Calculated properties

At the DFT (PBEsol) level, LiNbO3-type MgTiO₃ shows a lowest optical phonon at the zone centre (negative if imaginary) of 239.8 cm⁻¹, a mean electronic relative permittivity of 5.146, a long-wavelength refractive index (mean over directions) of 2.268 and a birefringence (extraordinary less ordinary index) of -0.115. Experiment gives MgTiO3 (geikielite (hexagonal), R-3) a refractive index of 2.19 (mean index).
At the PET-OMAD-S (machine-learned potential) level, MgPb₄S₄Se (#160) shows a lowest optical phonon at the zone centre (negative if imaginary) of 33.07 cm⁻¹.
According to DFT (PBEsol), LiMnAu₂ (#225) has a lowest optical phonon at the zone centre (negative if imaginary) of 83.42 cm⁻¹.
According to DFT (PBEsol), Sb₆MoO₁₂ (#148) has a lowest optical phonon at the zone centre (negative if imaginary) of 64.93 cm⁻¹, a mean electronic relative permittivity of 6.714 and a long-wavelength refractive index (mean over directions) of 2.591.
At the DFT (r2SCAN) level, Ca3Cu2Hg2P4 (P-3m1) shows a lowest optical phonon at the zone centre (negative if imaginary) of 31.69 cm⁻¹.
According to PET-MAD-S 1.6 (machine-learned potential), V₅Zn₂Al (#139) has a lowest optical phonon at the zone centre (negative if imaginary) of 146.6 cm⁻¹.
According to PET-OMAD-S+D3(BJ) (machine-learned potential), C₁₂H₁₂CrO₆ (#146) (at 1 GPa) has a lowest optical phonon at the zone centre (negative if imaginary) of 76.85 cm⁻¹.
According to DFT (PBEsol), RbAuF6 (R-3m) has a lowest optical phonon at the zone centre (negative if imaginary) of -42.64 cm⁻¹, a mean electronic relative permittivity of 2.461, a long-wavelength refractive index (mean over directions) of 1.569 and a birefringence (extraordinary less ordinary index) of 0.043.